Within optB88-vdW on rev-vdW-DF2 geometries, an ordered monolayer of the sulfonic acid C6H6O3S (R-SO3H → RSO3* + H*, R = phenyl, H* on a surface anion) on bare m-HfO₂(1̄11) surface (packing density 2.29 molecules/nm², 1 per supercell) (remark: not checked against measurements) is found to have a monolayer formation energy per molecule from the uncoated substrate and the vapor (negative values favorable) of -3.76 eV.

An ordered monolayer of the amine C12H27N (R-NH2 → RNH2*, R = dodecyl) on bare α-Al2O3(0001) (5.11 molecules per nm², 1 per cell) was studied in optB88-vdW on rev-vdW-DF2 geometries (remark: not checked against measurements), where its monolayer formation energy per molecule from the uncoated substrate and the vapor (negative values favorable) equals -2.83 eV.

An ordered monolayer of the phosphonic acid C2H7O3P (R-PO(OH)2 → RPO3H* + ½ H2, R = ethyl) on bare Cu(100) (5.26 molecules per nm², 2 per cell) was studied in BEEF-vdW on rev-vdW-DF2 geometries (remark: not checked against measurements; a proton has passed between the heads, so the equation gives their average form), where its monolayer formation energy per molecule from the uncoated substrate and the vapor (negative values favorable) equals -1.26 eV.

An ordered monolayer of the sulfonic acid C12H26O3S (R-SO3H → RSO3* + ½ H2, R = dodecyl) on pristine W(110) (packing density 4.04 molecules/nm², 2 per supercell) was studied in optB88-vdW on rev-vdW-DF2 geometries (remark: not checked against measurements), where its monolayer formation energy per molecule from the uncoated substrate and the vapor (negative values favorable) equals -3.84 eV.

An ordered monolayer of the carboxylic acid C11H5F17O2 (R-COOH → RCOO* + ½ H2, R = 1H,1H,2H,2H-perfluorodecyl) on bare Ru(0001) (2.65 molecules per nm², 1 per cell) was studied in rev-vdW-DF2 (remark: not checked against measurements), where its monolayer formation energy per molecule from the uncoated substrate and the vapor (negative values favorable) equals -2.00 eV, its area-normalized reaction energy with respect to the uncoated substrate and the vapor (negative values favorable) equals -5.3 eV/nm² and its work function Φ of the uncoated substrate equals 5.35 eV.

Within r2SCAN+rVV10 on rev-vdW-DF2 geometries, an ordered monolayer of the phosphonic acid C12H27O3P (R-PO(OH)2 → RPO3H* + H*, R = dodecyl, H* on a surface anion) on adsorbate-free anatase TiO₂(101) (packing density 3.45 molecules/nm², 2 per supercell) (remark: not checked against measurements) is found to have a monolayer formation energy per molecule from the uncoated substrate and the vapor (negative values favorable) of -3.28 eV.